{"compound": "orthorhombic Cs2CaTe2", "space_group": "No. 72", "method": "r2SCAN meta-GGA", "magnetic moment per atom [Bohr magnetons per atom]": 0.00}